| compound | system | theory | remark | proportion of sites with a stable charge of +1 [%] | proportion of sites with a stable charge of -1 [%] |
|---|---|---|---|---|---|
| interstitial H in amorphous InGaZnO4 of low density (5.53 g/cm³) | 32 sampled sites that can trap electrons, Fermi level at the conduction band minimum | DD-PBE0 | a learned potential made the glass | 56 | 44 |